First-principles data

Compound & Space group & System & Functional & Remark & Result \\
\hline
amorphous phase of In-Ga-Zn-O with 3:1:1 cation stoichiometry & - & Ga atom (neighbours O at 1.83, 1.88, 2.08 and 2.25 Å; H at 1.66 Å; nearest metal In at 3.09 Å; 1.66 Å from the defect) at an O vacancy holding one H (charge +1; as H on metal; the missing O was bonded to 2 In and 1 Ga; nearest metals Ga at 1.8 Å, In at 2.1 Å, In at 2.6 Å, In at 3.2 Å and In at 3.7 Å) & r²SCAN & such values missed their lab check; a learned potential made the glass & ⁷¹Ga quadrupolar coupling constant C_Q 20.5 MHz; electric-field-gradient (EFG) asymmetry η 0.60 \\
intergranular diffusion of Ar along the Σ5 (210)[001] symmetrical tilt boundary in fcc Rh & - & - & r²SCAN & this method missed its lab check & segregation energy referenced to the solute's lowest-energy site in bulk Rh (negative values favor segregation) -2.33 eV \\
ZrSiO$_4$ & I4$_1$/amd, #141 & F$_\text{O}$–La$_\text{Zr}$, charge 0, atom: Si with 3 O at 1.59 Å and 1 F at 1.65 Å, 1.7 Å from the defect & r²SCAN & - & net Bader charge on Si in the ground state 3.19 e; change in Si Bader charge relative to the perfect crystal 0.00 e \\
one O atom on free-standing monolayer h-BN with a four-atom hole (one N and its three neighbours) whose 6 rim atoms are replaced by O & - & at the transition state for passing through & r2SCAN+rVV10 & the top is that of leaving the landing site, not of the opening itself; changing places with one of the sheet's atoms may be far easier & separation from the middle plane of the host sheet 1.23 Å; Bader charge q on the O atom -0.05 e; μ_O (PAW sphere) 1.54 μB; shortest distance from the guest O to the sheet's O 2.65 Å; nearest-neighbor distance from guest O to sheet B 2.95 Å; largest shift in position of a sheet atom 0.05 Å \\
monoclinic HfO2 & P2_1/c, monoclinic & Tc at the Hf position, charge -1, spin 1, about C1 symmetry, nucleus: Hf with 7 O at 2.04 to 2.24 Å, 3.15 Å from the atom with the most spin & DD-PBE0 on HSE06 geometries & - & spin density integrated over the atom's Voronoi cell 0.002 electrons \\
β-Si$_3$N$_4$(0001) with NH$_2$ at 6.0 × 10¹⁴ cm⁻² and NH at 6.0 × 10¹⁴ cm⁻² & - & reaction N-SiH2(NHtBu)* + H → N-SiH2* + tBuNH2 (ligand's removal by a hydrogen atom; following N-H* + SiH2(NHtBu)2 → N-SiH2(NHtBu)* + tBuNH2; the grafted Si is bonded to one NH of the surface), cell area 1.50 nm² & r2SCAN+rVV10 & the saddle covers only part of the step & TS bond length of the new H-N bond 1.34 Å; saddle-point distance R(Si···N) of the bond broken in the reaction 1.79 Å; lower bound on the imaginary frequency of the transition state 1586 cm^-1 \\
single Al atom adsorbed at the B step edge (triangular microfacet) of Ag(111) & - & - & GGA-PBEsol & the adatom is metastable, as it's lower once it enters or rearranges the surface & step attachment energy at the ascending step edge, relative to the terrace (negative if bound to the step) -0.774 eV \\
TiSi & Pnma, #62 & random substitution of silicon by titanium, defect concentration 24% on the Si sublattice, 12.0 per 100 sites overall, FM starting configuration & LDA on PBEsol geometries & the lattice partly rebuilt itself on relaxing; a cell changed shape, which a film might not allow; relaxed without spin & mean absolute local magnetic moment 0.00 μB; largest local magnetic moment magnitude 0.00 μB \\
fluorinated α-Al2O3(0001), with 10.2 F per nm² & - & reaction Al(SCH3)2* + F* + CH3SH(g) → Al(SCH3)3* + HF(g) at a top Al atom (originally bonded to 3 F and 3 O), in a rebuilt form of the surface, 1.37 nm² cell & rev-vdW-DF2//r2SCAN+rVV10 & not checked against measurements; a state may be metastable; the surface has many rebuilt forms, and lower ones may exist & reaction energy of ligand uptake 0.59 eV \\
low-cristobalite SiO$_2$(101) (single-silanol coverage: 4.9 nm⁻²) & - & band of the bend of CH bonded to two C and Ru (mixed with the C-C stretch of CH bonded to two C and Ru; the 2nd highest in wavenumber of 3 such; 3 modes per cell) at the reacting site before the step O-Ru(EtCp)* + N2H4 → O-Ru(NHNH2)* + EtCpH (earlier: Ru(EtCp)(dmpd) binds at O-H and loses dmpd as Hdmpd; dmpd = 2,4-dimethylpentadienyl), 1.6 nm² surface cell & GGA-PBEsol & not checked against measurements; another conformer than in r2SCAN+rVV10; rough, from few k-points & I$_{IR}$ per cell (in-plane, x + y) 130 km/mol \\
wurtzite AlN & - & Ga$_\text{Al}$–Si$_\text{Al}$, charge -1, Cs symmetry, local vibrational mode: the only one, mainly a stretch of N-Si & r²SCAN & - & normalized kinetic energy distribution (KED) weight in the mode for a neighboring N atom 1.68 Å away from the defect's Si 0.70; fraction of the mode's kinetic energy localized on the defect's Si atom 0.20; angle between the c axis and the displacement of the defect Si atom 12 deg \\
4H-SiC & P6$_3$mc, #186 & O$_\text{C}$–H$_\text{i}$, at the k site of the C sublattice, magnetization 0 μB (charge state +1) and 1 μB (charge state 0), metastable geometry in charge state +1 & r²SCAN & this method missed its lab check & (0/+1) level relative to the valence band maximum 2.45 eV; (0/+1) level's depth below the conduction band minimum 0.16 eV \\
SiH$_3$CH$_3$* → CH$_3$* + SiH$_3$* on Si-terminated TaSi$_2$(10$\bar{1}$2) with 3.9 N(CH$_3$)$_2$ nm⁻² preadsorbed & - & supercell area of 1.53 nm² & r2SCAN+rVV10//rev-vdW-DF2 & the same calculation in rev-vdW-DF2 missed its lab check on clean surfaces' barriers; an adsorbed state may be short-lived; the layer rearranges into a higher form than its reference, and a lower one may exist; only an estimate, as no saddle converged & transition-state energy relative to the adsorbed reactant 2.23 eV \\
amorphous In-Ga-Zn oxide (In:Ga:Zn = 1:4:1) & - & O atom (bonded to 1 In, 2 Ga and 1 Zn; 2.37 Å from the defect) at an O vacancy (charge +2; the missing O was bonded to 1 In, 2 Ga and 1 Zn; nearest metals Ga at 1.9 Å, Zn at 2.2 Å, In at 2.3 Å, Ga at 2.4 Å and Ga at 3.5 Å) & HSE06 on r2SCAN geometries & such values missed their lab check; a learned potential made the glass; includes a lasting rearrangement of the glass & ¹⁷O QCC (C_Q) 3.19 MHz \\
amorphous In-Ga-Zn oxide (In:Ga:Zn = 3:2:1) & - & Ga atom (with a share of the trapped electrons; neighbours O at 1.85, 1.88 and 1.98 Å; nearest metal In at 2.88 Å; 1.82 Å from the defect) at an O vacancy (charge 0; the missing O was bonded to 1 In and 2 Ga; nearest metals In at 1.7 Å, Ga at 1.8 Å, Ga at 2.6 Å, Ga at 3.1 Å and In at 3.8 Å) & r²SCAN & not checked against measurements; a learned potential made the glass; with the core hole its sign may differ & Ga 1s binding energy shift without final-state effects, relative to the Ga average in the defect-free film 0.15 eV; initial-state chemical shift of the Ga 1s XPS binding energy from the same atom's defect-free value -0.15 eV \\
free-standing (101) slab of tetragonal (P42/nmc) Hf$_{0.5}$Zr$_{0.5}$O$_2$ with 6 cation layers & - & indexed on a 3.6 × 3.6 × 5.2 Å cell, Hf and Zr in alternate planes, with 2 H2O taken up on each face, doped with 2 La for Hf and 1 O vacancy per 45 Å² cell, dopants in the middle layers & r2SCAN+rVV10 & not checked against measurements; the doped film is only metastable; sensitive to the arrangement of H & mean Δ bond vector, doped vs undoped, cation layer 1 from the face with the higher undoped vacuum level 0.06 Å; mean Δ bond vector, doped vs undoped, cation layer 2 from the face with the higher undoped vacuum level 0.22 Å; mean Δ bond vector, doped vs undoped, cation layer 3 from the face with the higher undoped vacuum level 0.50 Å; mean Δ bond vector, doped vs undoped, cation layer 4 from the face with the higher undoped vacuum level 0.32 Å; mean Δ bond vector, doped vs undoped, cation layer 5 from the face with the higher undoped vacuum level 0.11 Å; mean Δ bond vector, doped vs undoped, cation layer 6 from the face with the higher undoped vacuum level 0.06 Å \\